Computed values

[r²SCAN+U] MnMo2O7 (space group C2/m, no. 12): crystallographic density D_x = 3.85 g/cm^3, ΔE vs. competing phases = 73 meV/atom